DFT results

## clean tungsten (110) surface, HfCl4 adsorbed on a full inhibitor layer of N,N-dimethylaniline (bound by PhNMe2 → C8H10N* + ½ H2; 2.0 per nm²), less one molecule per cell,, 1.48 nm² supercell
r2SCAN+rVV10 results
remark: not checked against measurements
molecular adsorption energy (negative if bound): -3.53 eV

## a parallel bilayer of BN sliding from Ab Bc to Ab Ca stacking, under a vertical pressure of 2 GPa, sites lettered from the bottom, anions in capitals
rev-vdW-DF2 results
remark: the same calculation in r2SCAN+rVV10 missed its lab check; sensitive to the choice of valence shells
width of a shear domain wall (Frenkel-Kontorova model): 5.50 nm

## adsorption system MoO((CH3)3CN) on molybdenum (111)
rev-vdW-DF2 results
remark: this method missed its lab check
formation energy (against Mo(s), CH4(g), NH3(g), H2O(g) and H2(g)): -0.64 eV

## 2H-MoSe2 in P63/mmc, interstitial Ni
r2SCAN+rVV10 results
Bader charge of the Ni atom (defect charge +1): 0.33 e
Bader charge of the Ni atom (defect charge 0): 0.24 e

## vapor-phase elimination of atomic Cl from CuCl(PF3) to give Cu(PF3)
PBE0-D3(BJ)//ωB97X-D3(BJ) results
remark: not checked against measurements
bond dissociation energy at 0 K: 4.90 eV

## reaction Ru(dmpd)* → Ru(CH3C(CH)CHC(CH2)CH3)* + H* on Ru(10-15), dmpd: 2,4-dimethylpentadienyl
r2SCAN+rVV10//rev-vdW-DF2 results
remark: this method puts whole depositions too far uphill
reaction energy (each species adsorbed separately): -0.61 eV

## gas-phase oxidative addition Rh(hfac)(CO) + NH3 → RhH(hfac)(NH2)(CO), hfac: hexafluoroacetylacetonate
ωB97M-V//ωB97X-D3(BJ) results
remark: this method missed its lab check on activation energies
activation enthalpy at 298 K (from separated reactants, singlet path): -1.5 kJ/mol

## elementary step *CO2 → *CO + *O on tetragonal-phase MoSi2(110) with mixed Mo/Si termination
RPBE//rev-vdW-DF2 results
activation barrier from the adsorbed reactant: 0.27 eV
energy of the transition state relative to the gas-phase reactant: 0.26 eV

## t-zirconia, As_{O}, at the chemical-potential limit giving the lowest formation energy, Δμ(As) = -0.21 eV, Δμ(O) = -4.35 eV (elemental references)
r2SCAN with HSE06 band edges results
remark: not checked against measurements
formation energy with Fermi level at valence band top (charge +4): -7.39 eV
formation energy with Fermi level at valence band top (charge +3): -4.73 eV
formation energy with Fermi level at valence band top (charge +2): -1.19 eV
formation energy with Fermi level at valence band top (charge +1): 1.60 eV
formation energy with Fermi level at valence band top (charge 0): 5.67 eV
formation energy with Fermi level at valence band top (charge -1): 8.84 eV

## F substituting for O in a stack of orthorhombic Hf0.5Zr0.5O2 sandwiched between TiN(111) electrodes, 1.4 Å from the outermost atomic plane of the electrode at interface 2, coordinated by 2 Hf and 3 Ti, 6.3×10¹³ cm⁻²
LAK results
remark: one site in one model; the defect moves or rebonds away from this site; the oxide holds a little charge at the Fermi level; only its sign was checked against measurements
shift of the electron barrier (positive if the effective work function rises): -0.01 eV

## SiOCN glass (H atomic fraction 11%, model stoichiometry Si40O40N18C10H14), reaction Si-N + H2O → Si-OH + H-N of one molecule with one Si-N bond, at one 1.76 Å bond picked as typical, with the attacked Si bonded to 2 O and 2 N, and the leaving N to 3 Si at angles of 119° and 124° to the bond, in the product
r2SCAN+rVV10 results
remark: the glass is a bond-switching model
distance from the attacked Si to the leaving N: 2.92 Å
distance from the attacked Si to the molecule's O: 1.64 Å
distance from the molecule's O to the transferred H: 2.05 Å
distance from the leaving N to the transferred H: 1.02 Å

## gaseous CH2SH⁺, singlet, cation of: sulfanylmethyl radical
ωB97X-D3(BJ) results
zero-point energy: 0.968 eV
lowest harmonic wavenumber: 849 cm-1
highest harmonic wavenumber: 3270 cm-1